* CdMnTe2 (space group No. 8), +1.5% biaxial strain in the (001) plane, other dimensions held: CHGNet 0.3.0 (machine-learned potential) strain energy 4.113 meV per atom, average in-plane normal stress (+ tensile, − compressive) 1.332 GPa
* ordered Ga0.75Al0.25N (space group No. 215), -2% biaxial strain in the (001) plane: DFT-PBEsol strain energy 7.769 meV per atom, average in-plane normal stress (+ tensile, − compressive) -5.657 GPa
* gray antimony (Sb), -1% biaxial strain in the (0001) plane: SCAN strain energy 2.124 meV per atom, average in-plane normal stress (+ tensile, − compressive) -1.057 GPa
* Cs4LiAgV2O8 (space group No. 8), +3% uniaxial strain along [100]: MACE-MPA-0 (machine-learned potential) strain energy 0.786 meV per atom, longitudinal stress in uniaxial tension (+) or compression (−) 0.411 GPa
* In4PAs3 (space group Cmm2), +3.6% biaxial strain in the (100) plane, other dimensions held: DFT-PBE strain energy 25.69 meV per atom, average in-plane normal stress (+ tensile, − compressive) 3.690 GPa
* zinc germanium arsenide (ZnGeAs2) (space group No. 160), +1.8% shear strain between [1-100] and [0001]: DFT-PBEsol strain energy 0.639 meV per atom, τ_shear 0.511 GPa
* ordered Zr0.5Ti0.5Cu (space group No. 8), -0.5% uniaxial strain along [001]: MACE-MPA-0 (machine-learned potential) strain energy 0.066 meV per atom, longitudinal stress in uniaxial tension (+) or compression (−) -0.256 GPa
* CoNi2Si6 (space group No. 71), +3% uniaxial strain along [100], other dimensions held: MACE-MPA-0 (machine-learned potential) strain energy 9.292 meV per atom, longitudinal stress in uniaxial tension (+) or compression (−) 7.124 GPa
* ordered Sn0.5Si0.5O2 (space group No. 5), +1.5% biaxial strain in the (100) plane: DFT-PBE strain energy 1.054 meV per atom, average in-plane normal stress (+ tensile, − compressive) 0.795 GPa
* NaMgAs (space group No. 129), -1.5% biaxial strain in the (001) plane: WC strain energy 2.533 meV per atom, average in-plane normal stress (+ tensile, − compressive) -1.193 GPa
* indium(III) phosphide (InP), +1% biaxial strain in the (001) plane: DFT (LDA) strain energy 1.429 meV per atom, average in-plane normal stress (+ tensile, − compressive) 0.896 GPa
* CdZn2O3 (space group No. 44), +0.75% biaxial strain in the (100) plane: PET-OMAD-S (machine-learned potential) strain energy 0.880 meV per atom, average in-plane normal stress (+ tensile, − compressive) 1.404 GPa